First-principles data

| formula | space group | functional | result |
|---|---|---|---|
| MnPd4Al | C2/m | r²SCAN | magnitude of the Al quadrupole coupling constant 1.62 MHz; highest pure quadrupole resonance frequency of aluminum 0.433 MHz |
| MnGeOTe | P21/m | r²SCAN | magnitude of the Ge quadrupole coupling constant 98.6 MHz; highest pure quadrupole resonance frequency of germanium 16.3 MHz; V_zz at the O nucleus -5.17 ×10²¹ V/m²; O quadrupolar asymmetry parameter η_Q 0.13; magnitude of the O quadrupole coupling constant 3.20 MHz; highest pure quadrupole resonance frequency of oxygen 0.957 MHz |
| Cu6AmO8Cl | Fm-3m | r2SCAN+U | magnitude of the Cl quadrupole coupling constant 1.45 MHz; highest pure quadrupole resonance frequency of chlorine 0.724 MHz; V_zz at the O nucleus -8.66 ×10²¹ V/m²; O quadrupolar asymmetry parameter η_Q 0.40; magnitude of the O quadrupole coupling constant 5.36 MHz; highest pure quadrupole resonance frequency of oxygen 1.56 MHz |
| PtAsS | Pca2_1 | r²SCAN | magnitude of the S quadrupole coupling constant 10.3 MHz; highest pure quadrupole resonance frequency of sulfur 5.70 MHz |
| Ag3In2SbSe6 | P-3m1 | r²SCAN | magnitude of the Sb quadrupole coupling constant 43.3 MHz; highest pure quadrupole resonance frequency of antimony 13.0 MHz |
| TiTa3Mo | Cm | r²SCAN | magnitude of the Mo quadrupole coupling constant 0.979 MHz; highest pure quadrupole resonance frequency of molybdenum 0.260 MHz |
| Rb2Pu3AsO12 | P-1 | r2SCAN+U | magnitude of the As quadrupole coupling constant 66.6 MHz; highest pure quadrupole resonance frequency of arsenic 33.4 MHz |
| ZrCuAuAl | P6_3mc | r²SCAN | magnitude of the Cu quadrupole coupling constant 3.54 MHz; highest pure quadrupole resonance frequency of copper 1.77 MHz; V_zz at the Al nucleus 2.12 ×10²¹ V/m²; Al quadrupolar asymmetry parameter η_Q 0.00; magnitude of the Al quadrupole coupling constant 7.50 MHz; highest pure quadrupole resonance frequency of aluminum 2.25 MHz |
| Y3MgPd4 | P4/mmm | r²SCAN | magnitude of the Pd quadrupole coupling constant 60.3 MHz; highest pure quadrupole resonance frequency of palladium 16.0 MHz |
| Rb2Mg3S4 | Ibam | r2SCAN+rVV10 | magnitude of the S quadrupole coupling constant 2.01 MHz; highest pure quadrupole resonance frequency of sulfur 1.03 MHz |
| SrZnBr4 | I41/a | r2SCAN+rVV10 | magnitude of the Zn quadrupole coupling constant 6.44 MHz; highest pure quadrupole resonance frequency of zinc 1.93 MHz; V_zz at the Br nucleus 23.7 ×10²¹ V/m²; Br quadrupolar asymmetry parameter η_Q 0.53; magnitude of the Br quadrupole coupling constant 177 MHz; highest pure quadrupole resonance frequency of bromine 92.5 MHz |
| Ca4Ga2N | I4_1/amd | r²SCAN | magnitude of the N quadrupole coupling constant 0.118 MHz; highest pure quadrupole resonance frequency of nitrogen 0.089 MHz |
| C12H8Cl2CuN4 | P2_1/c | r2SCAN+rVV10 | magnitude of the Cl quadrupole coupling constant 22.5 MHz; highest pure quadrupole resonance frequency of chlorine 11.6 MHz |
| Rb3KNa2Br6 | C2/m | r2SCAN+rVV10 | magnitude of the Na quadrupole coupling constant 0.531 MHz; highest pure quadrupole resonance frequency of sodium 0.268 MHz |
| ZrV(PO4)3 | R3c | r²SCAN | magnitude of the V quadrupole coupling constant 0.191 MHz; highest pure quadrupole resonance frequency of vanadium 0.041 MHz; V_zz at the P nucleus 2.41 ×10²¹ V/m²; P quadrupolar asymmetry parameter η_Q 0.81 |
| BaSr2Ga2 | P4/mbm | r²SCAN | magnitude of the Sr quadrupole coupling constant 41.4 MHz; highest pure quadrupole resonance frequency of strontium 6.90 MHz; V_zz at the Ga nucleus -6.52 ×10²¹ V/m²; Ga quadrupolar asymmetry parameter η_Q 0.67; magnitude of the Ga quadrupole coupling constant 27.0 MHz; highest pure quadrupole resonance frequency of gallium 14.4 MHz |